Simulation summary

Co₂Pd(110) [#139], 9.2 Å film by DFT-PBEsol => mean distance to the nearest neighbour 2.401 Å, distance between the film's outermost nuclei 7.601 Å, shortest distance between two atoms 2.287 Å